DFT results

ferroelectric Pca2_1 ZrO2(001) film sandwiched between Al(111) electrodes under short-circuit conditions, single-domain film of 8 cation layers, sharp interfaces, fcc Al electrodes strained to the film lattice, P relative to cubic fluorite by r²SCAN+rVV10 (remark: not checked against measurements; the electrode is strained by up to 6.5%) -> out-of-plane E-field in the film (negative if depolarizing) 1.3 MV/cm
a shorted capacitor of wurtzite Al0.67Sc0.33N (0001) between Mo(110) electrodes, 8 cation planes thick, ordered alloy with zigzag chains of the rarer cation, bcc Mo strained to fit the film, abrupt single-domain model, with Hf in place of all the outermost cations at its top interface, polarized away from the top interface by TASK on r²SCAN+rVV10 geometries (remark: not checked against measurements) -> out-of-plane E-field in the film (negative if depolarizing) 3.2 MV/cm
a shorted capacitor of polar (Pca21) Hf0.5Zr0.5O2 (001) between W(110) electrodes, 8 cation planes thick, ordered alloy, at -1% biaxial strain, bcc W strained to fit the film, abrupt single-domain model, polarization counted from cubic fluorite by TASK on r²SCAN+rVV10 geometries (remark: not checked against measurements) -> out-of-plane E-field in the film (negative if depolarizing) 2.4 MV/cm
m-phase (P21/c) Hf0.5Zr0.5O2(001) capacitor with Ir(110) top and bottom electrodes shorted together, 8 cation planes thick, ordered alloy, clamped to the polar phase's lattice, twofold axis a along the polar phase's long axis, fcc Ir strained to fit the film, abrupt single-domain model by r²SCAN+rVV10 (remark: not checked against measurements) -> electric field across the film thickness (magnitude) 0.0 MV/cm